First-principles data

## Y2Pt3PdGa2 [P3m1]
WC results
DOS within ~0.2 eV of EF: 0.502 states/eV per atom

## Bi₂SO₆ [Ccce]
r2SCAN results
ρ: 7.571 g/cc
average nearest-neighbor distance: 1.852 Å
a-axis length: 5.750 Å
lattice constant b: 14.44 Å
c-axis lattice parameter: 5.771 Å
⟨d⟩ from the S site to its 4 NNs: 1.483 Å

## vanadium(IV) sulfide [Pa3̄]
r2SCAN results
total magnetic moment per atom: 1.00 μB/atom

## Hf5NbPd2 [I4/mmm]
SCAN+rVV10 results
remark: doubtful: it includes the strain energy of another functional's geometry
formation enthalpy: -0.38 eV per atom